Computed values

At the DFT (PBE) level, the (110) face of CoAgCu2 (P4/mmm) (film thickness 5.7 Å) shows a work function of 4.43 eV. According to PBE+D3(BJ), a two-dimensional crystal of Zn2PBr (R3m) (2 ML) (remark: doubtful) has an EA of 4.02 eV. According to DFT-LDA, Ba2TiSnO6 (Fm-3m) has an E_form of -3.07 eV per atom. According to PBE+D3(BJ), Ag3In2BiO6 (C2/m) (remark: doubtful: it includes the strain energy of another functional's geometry) has an E_form of -0.98 eV per atom. According to DFT (PBE), WMoSi4 (P4/mmm) has a density of states within about 0.2 eV of the Fermi energy of 0.085 states/eV per atom. According to DFT-LDA, the (010) face of RuIr5 (C2/m) (film thickness 16.2 Å) has an E_surf of 3.60 J/m^2. At the DFT (PBEsol) level, a two-dimensional crystal of Sn2S3Se shows an EA of 5.22 eV. At the r2SCAN meta-GGA level, the (001) face of AuNiSn (I4/mmm) (film thickness 18.8 Å) shows a density of states within about 0.2 eV of the Fermi energy of 0.679 states/eV per atom. At the rev-vdW-DF2 level, a neutral W vacancy (site 1 of 2) in W2MoReS8 (Pmm2) (24-atom cell) (remark: doubtful) shows a density of states within about 0.4 eV of the Fermi energy of 0.541 states/eV per atom. At the optB88-vdW level, the (0001) face of ScCd3 (P6_3/mmc) (film thickness 7.4 Å) (remark: doubtful) shows a density of states within about 0.2 eV of the Fermi energy of 0.630 states/eV per atom. According to PET-MAD-S 1.6 (machine-learned potential), the (001) surface of orthorhombic PtSi (Pnma) (11.8 Å film) has an E_surf of 1.59 J/m^2. According to DFT-LDA, Ga2AlAsSb2 (P3m1) (remark: doubtful: it includes the strain energy of another functional's geometry) has an E_form of -0.18 eV per atom. At the r2SCAN meta-GGA level, the (11-20) face of Ce2NiSi3 (P-6m2) (film thickness 6.0 Å) (remark: doubtful: it includes the strain energy of another functional's geometry) shows an E_surf of 1.48 J/m^2. According to revPBE+D3(BJ), Na4Bi3SbSe8 (R-3m) (remark: doubtful: it includes the strain energy of another functional's geometry) has an E_form of -0.74 eV per atom. At the DFT (PBE) level, a neutral V_P center (next to 3 B and 1 Ga) in GaBP2 (R3m) (+1% biaxial strain in the (0001) plane (cubic {111}), 28-atom supercell) shows a maximum local spin moment of 0.095 Bohr magnetons. At the r²SCAN+rVV10 level, a neutral V_Cr center in FeCr2O4 (Fd-3m) (28-site supercell) shows a density of states within about 0.4 eV of the Fermi energy of 0.172 states/eV per atom, a spin polarization near E_F of 100 %, a net magnetic moment of the simulation cell (spin only) of 2 Bohr magnetons and a maximum local spin moment of 3.532 Bohr magnetons.